Simulation summary

Formula, Space group, System, Method, Binding energy Eb of the lowest-energy direct exciton [eV], Photon energy of the first optically allowed exciton resonance [eV], Refractive index at 589 nm including excitonic effects
tetragonal SnGeS4, "I-4, no. 82", "under biaxial strain of +4.5% in the (100) plane, other dimensions fixed", HSE06+BSE, 0.522, 2.821, 2.562
rhombohedral H6O2ICl, "R3m, no. 160", (0001) in-plane biaxial strain of -3%, HSE06+BSE, 0.745, 4.810, 1.800
monoclinic YNbO4 (yttrium niobium oxide), "P2/c, no. 13", -, G0W0+BSE, 1.082, 4.964, 2.219
rhombohedral K2RbBiF6 (potassium rubidium bismuth fluoride), "R3, no. 146", (11-20) in-plane biaxial strain of +2%, HSE06+BSE, 2.080, 4.192, 1.609